monoclinic Th2Tc3Co (No. 12) was studied in r²SCAN, where its V/N equals 18.8 A^3/atom. monoclinic Mn2WO7 (No. 14) was studied in r²SCAN+U+rVV10, where its V/N equals 10.2 A^3/atom. monoclinic AuRuF7 (No. 15) was studied in r²SCAN+rVV10, where its V/N equals 15.4 A^3/atom. Within r²SCAN+rVV10, monoclinic BiIr2O7 (No. 14) is found to have a V/N of 11.6 A^3/atom.